Crystal  Symmetry  Case  Method  Remark  Result
ThAu2Al2  P4/nmm  (110) biaxial strain, ε = -0.75%  PET-OMat-S (machine-learned potential)  -  strain energy per atom 1.211 meV atom⁻¹; half-trace of the in-plane stress tensor (compression negative) -1.274 GPa
marcasite-type RuAs2  -  uniaxial strain ε = -0.75% along [010]  r²SCAN  -  strain energy per atom 1.103 meV atom⁻¹; axial stress under uniaxial loading (tensile positive) -2.804 GPa
Cu3Au-type PdCu3  -  (001) biaxial strain, ε = -1.5%  MEAM (force field)  -  strain energy per atom 2.449 meV atom⁻¹; half-trace of the in-plane stress tensor (compression negative) -2.247 GPa
WCrO6  -  2D sheet, ε_biax = +1% in plane  PET-MAD-S 1.6 (machine-learned potential)  -  strain energy per atom 1.474 meV atom⁻¹; average in-plane stress σ2D (+ tensile, − compressive) 1.359 N/m
Zn3InAlO6  R3m  +1% biaxial strain in the (0001) plane  PET-OMat-S (machine-learned potential)  -  strain energy per atom 1.768 meV atom⁻¹; half-trace of the in-plane stress tensor (compression negative) 2.329 GPa
RbNaHI  P4mm  uniaxial strain ε = -1% along [001]  SevenNet-0 (machine-learned potential)  -  strain energy per atom 0.231 meV atom⁻¹; axial stress under uniaxial loading (tensile positive) -0.213 GPa
berndtite (SnS2)  P-3m1  +1.8% shear, axes [1-100] and [0001]  DFT-LDA  -  strain energy per atom 0.246 meV atom⁻¹; shear stress component 0.198 GPa
ordered Sn0.4Ge0.6Se0.6Te0.4  R3m  under uniaxial strain of +2.4% in the [010] direction, other dimensions fixed  GGA-PBE  -  strain energy per atom 3.846 meV atom⁻¹; axial stress under uniaxial loading (tensile positive) 1.829 GPa
ReO3-type WO3  -  uniaxial strain ε = +2% along [001]  rev-vdW-DF2  -  strain energy per atom 10.04 meV atom⁻¹; axial stress under uniaxial loading (tensile positive) 11.31 GPa
α-SnO  P4/nmm  (001) biaxial strain, ε = +1.2%  PBE+D3(BJ)  -  strain energy per atom 2.481 meV atom⁻¹; half-trace of the in-plane stress tensor (compression negative) 1.889 GPa
SnSSe  -  2D sheet, ε_biax = +2.4% in plane  GGA-PBEsol  -  strain energy per atom 11.45 meV atom⁻¹; average in-plane stress σ2D (+ tensile, − compressive) 1.841 N/m
alpha-LiAlO2  R-3m  (0001) biaxial strain, ε = -2.4%  PET-MAD-S 1.6 (machine-learned potential)  -  strain energy per atom 15.30 meV atom⁻¹; half-trace of the in-plane stress tensor (compression negative) -13.48 GPa
empressite (AgTe)  -  (001) biaxial strain, ε = -1.2%  PET-OMAD-S+D3(BJ) (machine-learned potential)  doubtful: it relaxed to a cell whose proportions differ from the given one's by over 8%  strain energy per atom 1.900 meV atom⁻¹; half-trace of the in-plane stress tensor (compression negative) -1.079 GPa
LaBiAl2O6  R32  (0001) biaxial strain, ε = +2%  GGA-PBEsol  -  strain energy per atom 11.25 meV atom⁻¹; half-trace of the in-plane stress tensor (compression negative) 8.131 GPa
CuF2  -  2D sheet, ε_biax = -1.2% in plane  PET-OMat-S (machine-learned potential)  -  strain energy per atom 1.108 meV atom⁻¹; average in-plane stress σ2D (+ tensile, − compressive) -0.491 N/m
Al3InP4  P-43m  +0.5% uniaxial strain along [001]  GFN1-xTB (tight binding)  -  strain energy per atom 0.098 meV atom⁻¹; axial stress under uniaxial loading (tensile positive) 0.282 GPa
Li2AuSn  F-43m  (111)-plane biaxial strain: +2.4%, cell clamped out of plane  SevenNet-l3i5 (machine-learned potential)  -  strain energy per atom 7.227 meV atom⁻¹; half-trace of the in-plane stress tensor (compression negative) 2.571 GPa
Sn3SiC4  P-43m  +1.5% biaxial strain in the (001) plane  GGA-PBEsol  -  strain energy per atom 4.852 meV atom⁻¹; half-trace of the in-plane stress tensor (compression negative) 3.629 GPa
BiSbSe3  Cc  +2% biaxial strain in the (100) plane  WC  -  strain energy per atom 4.783 meV atom⁻¹; half-trace of the in-plane stress tensor (compression negative) 1.383 GPa
TiTaCo6  P4/mmm  (100) biaxial strain, ε = +1.5%  MACE-MPA-0 (machine-learned potential)  -  strain energy per atom 4.058 meV atom⁻¹; half-trace of the in-plane stress tensor (compression negative) 3.446 GPa
theta-Al2O3  C2/m  -3% biaxial strain in the (001) plane  rigid-ion Morse (force field)  -  strain energy per atom 12.70 meV atom⁻¹; half-trace of the in-plane stress tensor (compression negative) -6.044 GPa
SrPbGe2O6  P4/mmm  uniaxial strain ε = +1.5% along [001]  r²SCAN  -  strain energy per atom 1.859 meV atom⁻¹; axial stress under uniaxial loading (tensile positive) 3.661 GPa
ordered W0.5Mo0.5Se2  -  2D sheet, +0.75% uniaxial strain along the shortest lattice vector  Stillinger-Weber (force field)  -  strain energy per atom 0.614 meV atom⁻¹; 2D uniaxial stress σ (positive in tension) 0.844 N/m
laitakarite (Bi4Se3)  R-3m  (0001) biaxial strain, ε = +0.8%  PET-OMAD-S+D3(BJ) (machine-learned potential)  -  strain energy per atom 0.425 meV atom⁻¹; half-trace of the in-plane stress tensor (compression negative) 0.317 GPa
SiGe5N8  Pm  -3% biaxial strain in the (010) plane  PET-OMAD-S+D3(BJ) (machine-learned potential)  -  strain energy per atom 28.14 meV atom⁻¹; half-trace of the in-plane stress tensor (compression negative) -12.69 GPa
ordered Ga0.25Al0.75As  Amm2  (100) biaxial strain, ε = +1.2%  PET-MAD-S 1.6 (machine-learned potential)  -  strain energy per atom 2.891 meV atom⁻¹; half-trace of the in-plane stress tensor (compression negative) 1.673 GPa
SnCSi6  P-42m  under uniaxial strain of +2.25% in the [001] direction, other dimensions fixed  rSCAN  -  strain energy per atom 4.371 meV atom⁻¹; axial stress under uniaxial loading (tensile positive) 3.412 GPa
HfMgZn4  Pmma  (001) biaxial strain, ε = +1.5%  PET-MAD-S 1.6 (machine-learned potential)  -  strain energy per atom 3.485 meV atom⁻¹; half-trace of the in-plane stress tensor (compression negative) 2.266 GPa
MoNbN2  P-6m2  +1.6% uniaxial strain along [0001]  PET-OMat-S (machine-learned potential)  -  strain energy per atom 3.134 meV atom⁻¹; axial stress under uniaxial loading (tensile positive) 5.930 GPa
ordered Cd0.5Hg0.5S0.5Te0.5  P3m1  (0001) biaxial strain, ε = -1%  Stillinger-Weber (force field)  -  strain energy per atom 1.644 meV atom⁻¹; half-trace of the in-plane stress tensor (compression negative) -0.901 GPa
FeNi3B4  Pm  +1.8% shear, axes [010] and [001]  MACE-MPA-0 (machine-learned potential)  -  strain energy per atom 1.154 meV atom⁻¹; shear stress component 2.597 GPa
Co3Fe  C2/m  +2.4% biaxial strain in the (001) plane, other dimensions held  GGA-PBEsol  doubtful  strain energy per atom 17.54 meV atom⁻¹